Computed values

formula; symmetry; system; functional; remark; result; measured
hafnium titanium nitride HfTiN; Pmn21; -; anisotropic Eliashberg theory in r²SCAN; -; Tc within anisotropic Migdal-Eliashberg theory at the r2SCAN level 1.2 K; -
strontium copper oxide SrCu2O2; I41/amd; -; HSEsol; -; "calculated minimum direct energy gap 3.09 eV; density ρ 5.76 g/cc; energy above the lowest-energy combination of other phases 0 meV per atom"; band gap = 3.2 eV (p-type), density = 5.51 g/cm³ (single crystal, direct density measurement)
hafnium niobium carbide HfNbC2; R-3m; wavelength: 633, thickness: 10; r²SCAN, from the optical spectrum; -; ħω_p (Drude) 5.85 eV; -
TlDy3Te2; Immm; temperature: 300, mass of: Te, mass: 32.0; Boltzmann equation in r²SCAN, with Te's mass set to 32; "without scattering by electrons; metallic, and in good metals electrons carry most of the heat; the lattice part leaves out scattering by electrons, so may be too high"; "Tr(κph)/3 at T = 300 K from the phonon Boltzmann equation at the r2SCAN level, with one atomic species assigned a different mass 11.85 W m-1 K-1; r2SCAN Boltzmann-transport lattice thermal conductivity κl along the best-conducting direction at 300 K after mass substitution on one element 20.89 W m-1 K-1; smallest principal component of the lattice thermal conductivity tensor at 300 K from the Boltzmann transport equation with r²SCAN and a modified mass for one element 6.56 W m-1 K-1; r2SCAN-BTE phonon thermal conductivity anisotropy factor (highest/lowest direction) at 300 K after changing the atomic mass of one element 3.18; orientationally averaged lattice thermal conductivity κl at 300 K with monoisotopic elements and mass substitution on one species (Peierls–Boltzmann equation, r2SCAN) 12.17 W m-1 K-1; r2SCAN phonon thermal conductivity in the a direction at 300 K from Boltzmann transport theory with one element's mass artificially altered 8.11 W m-1 K-1"; -
cesium lithium niobium oxide CsLi6NbO6; R-3m; -; Boltzmann equation in the hybrid HSE06; -; "ratio of coherences' conductivity κC to total lattice thermal conductivity at 300 K (Boltzmann equation, HSE06) 10.49 %; lattice thermal conductivity anisotropy κ_max/κ_min at 300 K (HSE06) 1.04; smallest eigenvalue of the HSE06 κl tensor at 300 K 4.98 W m-1 K-1; mode-averaged phonon linewidth normalized by frequency at 300 K with the HSE06 hybrid functional 2.8 %; mean phonon thermal conductivity at 300 K from Boltzmann transport with the HSE06 hybrid functional 5.04 W m-1 K-1"; -
Cd2AsI; I-42d; temperature: 300; r2SCAN; -; "lattice thermal conductivity along the c axis at 300 K (BTE, r2SCAN) 0.62 W m-1 K-1; increase in κL from natural abundance to isotopically pure at 300 K in r2SCAN 0.12 %"; -
RbLaSe4; P4/nbm; -; Boltzmann equation in r²SCAN; -; "proportion of κL due to wave-like phonon tunnelling at 300 K (Boltzmann equation, r2SCAN) 8.39 %; anisotropy factor κ_lat(max)/κ_lat(min) at T = 300 K from the BTE with the r2SCAN meta-GGA 2.52; minimum principal component of κph(300 K) from the BTE at the r²SCAN level 0.66 W m-1 K-1; r2SCAN BTE mode-averaged phonon linewidth normalized by frequency at 300 K 2.79 %; average κL at 300 K (BTE, r2SCAN) 1.33 W m-1 K-1"; -
silver indium gallium sulfide Ag2InGaS4; I-42m; (001) surface; r2SCAN; -; ionisation energy 5.29 eV; -